Calculated properties

| compound | space group | system | theory | remark | result |
|---|---|---|---|---|---|
| w-AlN | - | C-for-Al substitution, total magnetization (μB): 1 for q = -2, 0 for q = -3, metastable minimum for q = -2 | DD-r2SCAN | one charge is never the lowest (negative U); such values missed their lab check | reorganization energy in charge state -2, from the optimized geometry of charge state -3 1.04 eV; Huang–Rhys factor in charge state -2, starting from the geometry of charge state -3 17; effective phonon energy ħΩ in charge state -2, along the -2/-3 configuration coordinate 57 meV; reorganization energy in charge state -3, from the optimized geometry of charge state -2 1.11 eV; Huang–Rhys factor in charge state -3, starting from the geometry of charge state -2 16; effective phonon energy ħΩ in charge state -3, along the -2/-3 configuration coordinate 64 meV |
| β-Si<sub>3</sub>N<sub>4</sub> | P6<sub>3</sub>/m, No. 176 | Si-on-N antisite defect adjacent to a Mg-for-Si substitution, 3-fold Si-coordinated N site, mean distance 1.73 Å, total magnetic moment 1 μB for q = 0 and 0 μB for q = -1, metastable configuration for q = -1 | HSE06 | such values missed their lab check | reorganization energy in charge state 0, from the optimized geometry of charge state -1 0.87 eV; Huang–Rhys factor in charge state 0, starting from the geometry of charge state -1 18; effective phonon energy ħΩ in charge state 0, along the 0/-1 configuration coordinate 42 meV; reorganization energy in charge state -1, from the optimized geometry of charge state 0 0.86 eV; Huang–Rhys factor in charge state -1, starting from the geometry of charge state 0 17; effective phonon energy ħΩ in charge state -1, along the 0/-1 configuration coordinate 42 meV |
| quartz (SiO<sub>2</sub>) | P3<sub>2</sub>21, No. 154 | P-for-Si substitution adjacent to a P-for-Si substitution, total spin moment of 1 μB in the +1 charge state and 0 μB in the 0 charge state | HSE06 | one charge is never the lowest (negative U); such values missed their lab check | reorganization energy in charge state +1, from the optimized geometry of charge state 0 2.01 eV; reorganization energy in charge state 0, from the optimized geometry of charge state +1 2.44 eV |
| m-ZrO<sub>2</sub> | - | Fe-for-Zr substitution, total spin moment of 5 μB in the -1 charge state and 4 μB in the -2 charge state | HISS | such values missed their lab check | reorganization energy in charge state -1, from the optimized geometry of charge state -2 1.05 eV; Huang–Rhys factor in charge state -1, starting from the geometry of charge state -2 18; effective phonon energy ħΩ in charge state -1, along the -1/-2 configuration coordinate 53 meV; reorganization energy in charge state -2, from the optimized geometry of charge state -1 1.04 eV; Huang–Rhys factor in charge state -2, starting from the geometry of charge state -1 19; effective phonon energy ħΩ in charge state -2, along the -1/-2 configuration coordinate 50 meV |
| rhombohedral LaAlO<sub>3</sub> | R-3c, No. 167 | Mn-for-Al substitution, total spin moment of 4 μB in the 0 charge state and 5 μB in the -1 charge state | DD-r2SCAN | such values missed their lab check | reorganization energy in charge state 0, from the optimized geometry of charge state -1 1.45 eV; Huang–Rhys factor in charge state 0, starting from the geometry of charge state -1 33; effective phonon energy ħΩ in charge state 0, along the 0/-1 configuration coordinate 39 meV; reorganization energy in charge state -1, from the optimized geometry of charge state 0 1.55 eV; Huang–Rhys factor in charge state -1, starting from the geometry of charge state 0 36; effective phonon energy ħΩ in charge state -1, along the 0/-1 configuration coordinate 39 meV |
| rutile TiO<sub>2</sub> | - | Rh-for-Ti substitution, total spin moment of 1 μB in the 0 charge state and 0 μB in the -1 charge state | HISS | depends on the cell's size; such values missed their lab check | reorganization energy in charge state 0, from the optimized geometry of charge state -1 0.77 eV; Huang–Rhys factor in charge state 0, starting from the geometry of charge state -1 12; effective phonon energy ħΩ in charge state 0, along the 0/-1 configuration coordinate 58 meV; reorganization energy in charge state -1, from the optimized geometry of charge state 0 0.79 eV; Huang–Rhys factor in charge state -1, starting from the geometry of charge state 0 12; effective phonon energy ħΩ in charge state -1, along the 0/-1 configuration coordinate 59 meV |
| 4H-SiC | P6<sub>3</sub>mc, No. 186 | Si vacancy adjacent to a Mg-for-Si substitution, Si_k–Si_k site pair, M(q = -1) = 1 μ_B, M(q = -2) = 2 μ_B, with the q = -2 state metastable | HISS | the same atoms are lower as another defect; may be a broken-symmetry spin state; the spin is unsure; the pair isn't bound at some charges; such values missed their lab check | reorganization energy in charge state -1, from the optimized geometry of charge state -2 0.68 eV; Huang–Rhys factor in charge state -1, starting from the geometry of charge state -2 12; effective phonon energy ħΩ in charge state -1, along the -1/-2 configuration coordinate 53 meV; reorganization energy in charge state -2, from the optimized geometry of charge state -1 0.49 eV; Huang–Rhys factor in charge state -2, starting from the geometry of charge state -1 10; effective phonon energy ħΩ in charge state -2, along the -1/-2 configuration coordinate 43 meV |
| diamond cubic Si | Fd-3m, No. 227 | interstitial O atom adjacent to an interstitial N atom, total spin moment of 0 μB in the +1 charge state and 1 μB in the 0 charge state | DD-r2SCAN | one charge is never the lowest (negative U); such values missed their lab check | reorganization energy in charge state +1, from the optimized geometry of charge state 0 0.76 eV |